trigonal O<sub>6</sub>PtPuSr (P-31c) by r²SCAN => electron effective mass m* 26.00 m0
orthorhombic Ag<sub>4</sub>Ba<sub>3</sub>Sn<sub>4</sub> (Immm) by r²SCAN => 400–700 nm absorption cross section per volume of a sphere in water in the small-particle limit 22 μm²/μm³, 700–1350 nm absorption cross section per volume of a sphere in water in the small-particle limit 8.7 μm²/μm³
monoclinic Cl<sub>2</sub>CoH<sub>6</sub>N<sub>2</sub> (C2/m) by r2SCAN+U+rVV10 => NN N–H separation 1.02 angstrom, NN Co–N separation 2.08 angstrom, NN H–Cl separation 2.49 angstrom
monoclinic Cu<sub>2</sub>O<sub>6</sub>RhSe (C2/c) by r²SCAN => heat of formation -0.70 eV atom⁻¹
monoclinic CsGaS<sub>3</sub> (P2<sub>1</sub>/c) by r2SCAN+rVV10 => shear modulus of elasticity 8.4 GPa, Young's modulus (Y) 21.5 GPa, Poisson coefficient 0.28, crystal density 3.51 g/cm³, bulk modulus 16.2 GPa, universal elastic anisotropy index 1.8
orthorhombic Al<sub>5</sub>AsRu<sub>6</sub> (Immm) by r²SCAN => Ru 4d contribution to N(E<sub>F</sub>) in states per eV per Ru atom 1.02, Al 3p contribution to N(E<sub>F</sub>) in states per eV per Al atom 0.12, As 4s contribution to N(E<sub>F</sub>) in states per eV per As atom 0.009, As 4p contribution to N(E<sub>F</sub>) in states per eV per As atom 0.11
orthorhombic AlCCo<sub>2</sub>Sc (Cmcm) by r²SCAN => Sc-site V<sub>zz</sub> -0.65 ×10²¹ V/m², asymmetry parameter of the electric field gradient at Sc 0.20, size of the Sc NMR quadrupolar coupling C<sub>Q</sub> 3.47 MHz, Sc NQR frequency ν<sub>NQR</sub> (highest line) 0.741 MHz, Co-site V<sub>zz</sub> 5.00 ×10²¹ V/m², asymmetry parameter of the electric field gradient at Co 0.84
AgNiSe2 (R-3m) by r²SCAN => mean Bader basin volume V<sub>Bader</sub> of Ag 18.6 Å^3, mean Bader basin volume V<sub>Bader</sub> of Ni 10.9 Å^3, mean Bader basin volume V<sub>Bader</sub> of Se 21.8 Å^3
orthorhombic Ag<sub>2</sub>In<sub>2</sub>Mg (Pmmn) by r²SCAN => NN Ag–In separation 2.81 angstrom, NN Mg–Ag separation 2.81 angstrom
hexagonal AsC<sub>2</sub>GaSc<sub>4</sub> (P-6m2) by r²SCAN => plasma energy 4.65 eV, v<sub>F</sub>,rms 8.22 ×10⁵ m/s, interconnect figure of merit ρλ 20.4 ×10⁻¹⁶ Ω m², minimum plasma frequency 0.18 eV, maximum Drude plasma frequency 5.69 eV, product of bulk resistivity and mean free path (ρ<sub>0λ</sub>) along the optimal axis 13.6 ×10⁻¹⁶ Ω m²
Nowotny chimney-ladder Si<sub>7</sub>Tc<sub>4</sub> by HSE => theoretical E<sub>g</sub>^dir 1.80 eV, theoretical E<sub>gap</sub> with SO coupling 1.74 eV
triclinic B<sub>12</sub>H<sub>12</sub>Zn (P-1) by r2SCAN+rVV10 => heat of formation -0.17 eV atom⁻¹